LDA gives MoPt2-type WPt₂ a density of states within about 0.4 eV of the Fermi level of 0.522 states/eV per atom.
OFR2 predicts that the point defect Zr_Al in γ-TiAl (1 in every 16 substituted) has a density of states within about 0.4 eV of the Fermi level of 0.895 states/eV per atom.
vdW-DF2 gives Ag4 C1 O6 Si1 in Pm a volume of 14 Å³ per atom.
r2SCAN+rVV10 gives a neutral Se vacancy in TaMo3S7Se in P3m1 (48-atom cell, from the pure elements) (remark: doubtful: it includes the strain energy of another functional's geometry) a defect formation energy of 2.9 eV.
r2SCAN predicts that Sn substituting for Ga (next to 4 As) in In2GaAs2Sb in Pmm2 (1 in 4) has a substitution energy of 1.0 eV.
r2SCAN+D3(BJ) predicts that a sheet of In1 S1 Sb3 Te5 in Cm (1 layer thick) has a cleavage energy of 0.3 J/m².
r2SCAN+rVV10 predicts that the neutral point defect Al_Sc in Al1 Cl6 Sc1 in R3 (32 atoms per supercell, pure elements as reference) (remark: doubtful: it includes the strain energy of another functional's geometry) has a defect formation energy of 2.6 eV.
PBEsol predicts that the point defect Ag_Zn in K4 Sb2 Zn1 in R3̄m (1 in every 4 substituted) has a net spin moment of the cell of 1 μB and a largest spin moment on one atom of 0.128 μB.
WC predicts that the (100) surface of Ba1 Bi5 in Immm (10.1 Å thick film) (remark: doubtful) has a density of states within about 0.2 eV of the Fermi level of 0.518 states/eV per atom.
r2SCAN+rVV10 gives the (010) surface of Ge1 Ni1 Pd5 Si2 in Amm2 (16.9 Å thick film) a density of states within about 0.2 eV of the Fermi level of 0.220 states/eV per atom.
r2SCAN gives the neutral point defect Vac_V (site 2 of 5) in Al3 Mn1 V12 in Pmmm (32 atoms per supercell, pure elements as reference) a defect formation energy of 2.4 eV.
r2SCAN+rVV10 predicts that Pd6 Ta1 V1 in P4/mmm (remark: doubtful: the average over energy may be far from the value at the Fermi level itself, and can even change the other way) has a spin polarisation near the Fermi level of 68.64 %.
HSE06 gives the point defect Ni_Al (site 2 of 3) in Al4 La2 Pd3 Pt1 in P4̄m2 (1 in every 16 substituted) a density of states within about 0.4 eV of the Fermi level of 0.584 states/eV per atom.
HSE06 predicts that the point defect Br_Te (site 1 of 2) in Pt1 S2 Te3 Y6 in C2/m (1 in every 12 substituted) has a substitution energy of 0.6 eV.
MACE-MPA-0 (machine-learned potential) predicts that the neutral point defect Hf_In in Hf1 In1 Nb1 in I4mm (27 atoms per supercell, pure elements as reference) has a defect formation energy of 0.3 eV.
LDA gives the point defect Cl_As in chalcopyrite CdSiAs₂ (1 in every 16 substituted) (remark: doubtful: it includes the strain energy of another functional's geometry) a substitution energy of 0.3 eV.